According to r2SCAN, the (112) surface of YAu3 in Cmcm has a surface energy of 1.01 J/m2.

At the r2SCAN level, Ta2Ni2Pt in I4/mmm shows a magnetic moment of 0.00 μB/atom.

According to r2SCAN, dilute-limit O incorporation in ZrTa₂C₂ in Immm has a heat of solution of O on C's site of -3.35 eV, a heat of solution of O on C's site at saturation of 2.44 eV and a change of volume by one atom of O on C's site of -2.4 Å³.

According to HSE06, CaGaAlO₄ in Imma has a calculated least direct gap of 5.06 eV.

At the r2SCAN level, Zr27O11 in P321 shows a formation energy of -1.65 eV/atom.

According to r2SCAN, Mg₄Sb₂O₉ in P3̄c1 has a shear modulus of 91 GPa and a Young's modulus of 229 GPa.

According to r2SCAN, GeSi2N4 in Pm has a density of 3.98 g/cm³ and a cohesive energy of 5.50 eV/atom.

At the r2SCAN level, a (100)-oriented Mn₂TaGa surface in Fm3̄m shows a surface energy of 1.97 J/m2.

According to a fit to the RPA's screening (on r2SCAN's bands), ScAlO3 in R-3 has an inverse range of the screening of 1.48 Å⁻¹.

At the r2SCAN level, SmAg₇Mn₇ScF₄₈ in P1 (remark: 4f moments left out) shows a magnetic moment of 0.22 μB/atom.

According to r2SCAN+rVV10, Li₄Hg₁₆Cd₁₃Mn₂Se₃₂ in Cmm2 has a magnetic moment of 0.00 μB/atom.

According to r2SCAN+rVV10, a (001)-oriented CuMgZnTe₃ surface in C2/m has a surface energy of 0.34 J/m2.

At the r2SCAN+rVV10 level, Ba4AgI3 in P2/c shows a formation energy of -1.23 eV/atom.

At the r2SCANh level, InGaBr3 in Pc shows a volume of 35.8 Å³/atom.

At the r2SCAN+rVV10 level, LiHg₁₀MoSe₄S₈ in P1 shows a shear modulus of 10 GPa and a Young's modulus of 29 GPa.

According to r2SCAN, SrIr₄Ga₃Bi in P4/nmm has a volume of 17.8 Å³/atom.